DFT results

diamond-cubic Ge (Fd-3m), Mn on Ge's site, at the measured lattice, charge -1, spin 2, about Cs symmetry, nucleus: Ge with 3 Ge at 2.42 to 2.46 Å and 1 Mn at 2.46 Å, 2.46 Å from the atom with the most spin, mean of 2 alike
functional: PBEsol on HSE06 geometries
remark: the isotropic part lacks core polarization
isotropic ⁷³Ge hyperfine constant: 4.04 MHz
uniaxial part (A∥ − A$_{iso}$)/2 of the Ge-73 hyperfine tensor: 0.32 MHz